Crystal, Space group, Theory, Remark, Mixing enthalpy with respect to P3m1 HfTaZr and P3m1 HfTaV [meV per atom]
Hf3Ta3ZrV2, R3, DFT (r2SCAN), doubtful, 31.29